* amorphous In-Ga oxide (In:Ga = 3:1), O atom (bonded to 2 In and 1 Ga; 3.47 Å from the defect) at an O vacancy holding one H (charge -1; as H on metal; the missing O was bonded to 4 In; nearest metals In at 1.7 Å, In at 2.3 Å, In at 2.4 Å, In at 2.7 Å and In at 3.2 Å): LAK on r2SCAN geometries (remark: such values missed their lab check; a learned potential made the glass; it may ionize in a larger cell; metals trap two of the electrons, and in HSE06 such forms are almost never as stable as charge +1) C_Q(¹⁷O) 4.88 MHz
* a-In–Ga–Zn–O with cation ratio In:Ga:Zn = 1:4:1, O atom (bonded to 2 Ga and 2 Zn; to 2 Ga and 1 Zn without the defect; 3.29 Å from the defect) at an O vacancy (charge +2; the missing O was bonded to 1 Ga and 2 Zn; nearest metals Ga at 2.2 Å, Zn at 2.4 Å, Zn at 2.6 Å, Ga at 3.2 Å and Ga at 3.5 Å): LAK on r2SCAN geometries (remark: such values missed their lab check; a learned potential made the glass; includes a lasting rearrangement of the glass; the sign means little, as η is near 1) C_Q(¹⁷O) -3.60 MHz
* amorphous Ga-Zn oxide (Ga:Zn = 2:1), O atom (bonded to 1 Ga and 2 Zn; 1.66 Å from the defect) at interstitial H (charge +1; as a hydroxyl; nearest metals Ga at 2.4 Å, Zn at 2.5 Å, Ga at 2.5 Å, Ga at 2.6 Å and Zn at 3.3 Å): HSE06 on r2SCAN geometries (remark: such values missed their lab check; a learned potential made the glass; the sign means little, as η is near 1) C_Q(¹⁷O) -3.90 MHz
* a-In–Ga–Zn–O with cation ratio In:Ga:Zn = 2:1:2, O atom (bonded to 1 In, 1 Ga and 1 Zn; 2.86 Å from the defect) at interstitial H (charge -1; as H on metal; nearest metals Zn at 1.6 Å, In at 1.9 Å, Ga at 3.4 Å, Zn at 3.5 Å and Zn at 3.5 Å): HSE06 on r2SCAN geometries (remark: such values missed their lab check; a learned potential made the glass; usually not the lowest form at this charge) C_Q(¹⁷O) 4.68 MHz
* a-In–Ga–Zn–O with cation ratio In:Ga:Zn = 4:1:1, O atom (bonded to 2 In and 2 Zn; 3.90 Å from the defect) at an O vacancy holding one H (charge -1; as H on metal; the missing O was bonded to 1 In and 2 Ga; nearest metals Ga at 1.6 Å, In at 1.7 Å, Ga at 2.1 Å, In at 3.5 Å and In at 3.6 Å): r2SCAN (remark: such values missed their lab check; a learned potential made the glass; it may ionize in a larger cell; metals trap two of the electrons, and in HSE06 such forms are almost never as stable as charge +1; the sign means little, as η is near 1) C_Q(¹⁷O) 1.35 MHz, electric field gradient asymmetry parameter 0.95
* a-In–Ga–Zn–O with cation ratio In:Ga:Zn = 1:1:2, O atom (bonded to 2 In and 2 Zn; 3.98 Å from the defect) at interstitial H (charge +1; as a hydroxyl; nearest metals Ga at 2.4 Å, Zn at 2.5 Å, Ga at 2.7 Å, Zn at 2.8 Å and In at 2.9 Å): HSE06 on r2SCAN geometries (remark: such values missed their lab check; a learned potential made the glass) C_Q(¹⁷O) 2.25 MHz
* melt-quenched amorphous InGaZnO4 (quench rate 270 K/ps), O atom (bonded to 3 In; 3.22 Å from the defect) at an O vacancy with one H 4.6 Å away (charge +1; as H on metal; the missing O was bonded to 1 In and 3 Zn; the metals nearest to the vacant site are Zn at 1.9 Å, Zn at 2.3 Å, In at 2.6 Å, Zn at 2.9 Å and Ga at 3.2 Å): LAK on r2SCAN geometries (remark: such values missed their lab check; a learned potential made the glass; includes a lasting rearrangement of the glass) C_Q(¹⁷O) 5.04 MHz
* a-In–Ga–Zn–O with cation ratio In:Ga:Zn = 1:2:1, O atom (bonded to 1 In, 2 Ga and 1 Zn; 3.03 Å from the defect) at interstitial H (charge +1; as a hydroxyl; nearest metals Zn at 2.4 Å, Ga at 2.4 Å, In at 2.6 Å, In at 2.6 Å and In at 2.7 Å): r2SCAN (remark: such values missed their lab check; a learned potential made the glass) C_Q(¹⁷O) -2.72 MHz, electric field gradient asymmetry parameter 0.89
* a-In–Ga–Zn–O with cation ratio In:Ga:Zn = 2:1:1, O atom (bonded to 2 In and 1 Ga; 2.61 Å from the defect) at an O vacancy with one H 2.6 Å away (charge -1; as H on metal; the missing O was bonded to 1 In, 1 Ga and 2 Zn; the metals nearest to the vacant site are Ga at 1.6 Å, In at 1.7 Å, Zn at 2.2 Å, Zn at 2.3 Å and Zn at 3.6 Å): HSE06 on r2SCAN geometries (remark: such values missed their lab check; a learned potential made the glass; metals trap two of the electrons, and in HSE06 such forms are almost never as stable as charge +1) C_Q(¹⁷O) 2.92 MHz
* a-GaZnO (Ga:Zn = 1:2), O atom (bonded to 1 Ga and 2 Zn; 3.97 Å from the defect) at interstitial H (charge +1; as a hydroxyl; nearest metals Zn at 2.4 Å, Zn at 2.5 Å, Zn at 2.6 Å, Zn at 3.2 Å and Zn at 3.2 Å): LAK on r2SCAN geometries (remark: such values missed their lab check; a learned potential made the glass) C_Q(¹⁷O) 4.52 MHz
* a-InZnO (In:Zn = 1:1), O atom (neighbours Zn at 1.88 Å (which has 4 O), In at 2.03 Å (5 O), In at 2.16 Å (5 O); 3.18 Å from the defect) at an O vacancy with one H 3.4 Å away (charge -1; as H on metal; the missing O was bonded to 3 In and 1 Zn; the metals nearest to the vacant site are Zn at 1.6 Å, In at 1.9 Å, In at 1.9 Å, In at 2.8 Å and In at 3.4 Å): LAK on r2SCAN geometries (remark: such values missed their lab check; a learned potential made the glass; it may ionize in a larger cell; metals trap two of the electrons, and in HSE06 such forms are almost never as stable as charge +1) C_Q(¹⁷O) 4.41 MHz, electric field gradient asymmetry parameter 0.42
* a-InZnO (In:Zn = 1:5), O atom (bonded to 4 Zn; 2.99 Å from the defect) at an O vacancy holding one H (charge -1; as H on metal; the missing O was bonded to 1 In and 3 Zn; nearest metals Zn at 1.8 Å, Zn at 2.0 Å, Zn at 2.2 Å, In at 2.7 Å and Zn at 3.0 Å): r2SCAN (remark: such values missed their lab check; a learned potential made the glass; it may ionize in a larger cell; metals trap two of the electrons, and in HSE06 such forms are almost never as stable as charge +1; includes a lasting rearrangement of the glass) C_Q(¹⁷O) -2.02 MHz, electric field gradient asymmetry parameter 0.57